1. wurtzite GaP (space group P63mc), +2% biaxial strain in the (0001) plane: PBE (remark: doubtful) average electronic part of the relative permittivity 10.63, n_avg (long-wavelength limit, mean over directions) 3.260; vs lab value: unstrained GaP (F-43m): electronic permittivity = 9.075 (single crystal); unstrained GaP (zincblende, F-43m): refractive index = 3.452 (about 540-590 nm where possible)
2. SnSi2O6 (space group C2), uniaxial strain ∥ [100]: -0.5%: PBE a 9.316 Å, length of lattice vector b 4.967 Å, c-axis length 5.776 Å, mass density 3.366 g/cm3, mean nearest-neighbour (NN) spacing 1.669 Å, shortest center-to-vertex distance in the Sn coordination polyhedron 1.951 Å